Computed values

adsorbed SiN(C(CH$_{3}$)(NCH$_{3}$))(CH$_{3}$) on the (111) surface of nickel
functional: optB88-vdW//rev-vdW-DF2
remark: the same calculation in rev-vdW-DF2 missed its lab check
formation energy (against CH4(g), NH3(g), SiH4(g) and H2(g)): 2.17 eV

beta-silicon nitride (P6$_{3}$/m, #176), substitutional Mg on the Si site, charge -1, spin 1/2, about Cs symmetry, nucleus: Si with 4 N at 1.72 to 1.74 Å, 1.74 Å from the atom with the most spin, mean of 2 alike
functional: DFT-HSE06
net spin on the atom (in its Voronoi cell): 0.004 electrons
net s spin on the atom (in its PAW sphere): -0.003 electrons
net p spin on the atom (in its PAW sphere): -0.006 electrons
net d spin on the atom (in its PAW sphere): 0.007 electrons

Ti in place of one Mo atom 4.6 Å below the Si-terminated hexagonal MoSi2(10-11) surface
functional: rev-vdW-DF2
height of Ti above the clean surface's top atoms: -4.54 Å
displacement of Ti from the lattice site: 0.03 Å
distance from Ti to the nearest Si: 2.53 Å
Bader charge of Ti: 1.10 e
largest displacement of a host atom: 0.05 Å

decomposition of adsorbed WO$_{2}$(CH$_{3}$)Cl to adsorbed WO$_{2}$Cl and adsorbed CH$_{3}$ on the W(110) surface
functional: r2SCAN+rVV10//rev-vdW-DF2
remark: this method puts whole depositions too far uphill
reaction energy (each species adsorbed separately): -0.63 eV

hexagonal GaAs (gallium arsenide) (P6$_{3}$mc, #186), γ-line for a rigid shift of 1/3[$\bar{1}$2$\bar{1}$0] on the (10$\bar{1}$0) plane, glide between the more closely spaced pair of atomic layers, 1.15 Å apart
functional: DFT-r2SCAN
remark: not checked against measurements
unstable stacking fault energy (also relaxed sideways): 1615 mJ/m²
fraction of the slip at the energy's maximum (also relaxed sideways): 0.5

fcc Ir(111) / 1 atomic plane of hcp Ti(0001) / fcc Ir(111) junction, bottom/middle/top, surface cell ratio 16:13:16, ε$_{max}$ = 1.8%, in-plane rotation of close-packed rows between adjacent crystals 14° (lower interface), 14° (upper interface), twin-related leads
functional: PBEsol+SOC + Landauer transport
remark: the same calculation in r2SCAN missed its lab check on sharp joins of pure metals; an idealized interface; a layer is distorted or partly rebuilt
specific resistance: 0.954 fΩ m²
mean electron reflection probability: 63.9 %
Landauer conductance per area: 0.6696 ×10¹⁵ S/m²

cubic TiN (titanium nitride) (Fm$\bar{3}$m, #225), migration of the S interstitial, at rest S takes a site of N and pushes that atom out, under 1 bar of S2, as if the solution stayed dilute and no compound formed
functional: PBEsol + harmonic transition-state theory on rescaled r2SCAN geometries and vibrations
remark: not checked against measurements; the small cell strains the interstitial, raising its energy; the small cell strains the saddle, raising its energy
log10 of the permeability in atoms/(m s) (100 °C): -107.2
log10 of the permeability in atoms/(m s) (400 °C): -51.5
log10 of the permeability in atoms/(m s) (800 °C): -25.6

the gas-phase dissociation Hf(NMe2)(OMe) → Hf(OMe) + NMe2
functional: CCSD(T)//ωB97X-D3(BJ)
remark: not checked against measurements
bond dissociation energy at 0 K: 3.96 eV

the gas-phase dissociation AlMe2Br⁻ → AlMeBr⁻ + CH3
functional: ωB97M-V//ωB97X-D3(BJ)
remark: not checked against measurements
dissociation energy at 0 K: 2.21 eV

bare Ir(111), ordered monolayer of the thiol C18H38S (R-SH → RS* + ½ H2, R = octadecyl), 3.93 molecules per nm², 1 per cell
functional: BEEF-vdW on rev-vdW-DF2 geometries
remark: not checked against measurements
work function of the uncoated surface: 5.71 eV

second transition state in the aqueous cleavage of the Si-H bond of SiH2(GeH3)-H (a cluster model of SiGe) by HF2⁻, 3 further explicit waters, etchant at 1 mol/L, associative path; at this point: Si-H breaks and H transfer
functional: B3LYP-D4/C-PCM
Si-H distance (bond to the leaving group): 1.819 Å
magnitude of the imaginary frequency: 461 cm-1

SiHCH$_{3}$* → CH$_{3}$* + SiH* on Si-terminated PtSi(011) (b < a < c)
functional: RPBE//rev-vdW-DF2
remark: not checked against measurements
reaction energy (each species adsorbed separately): -0.43 eV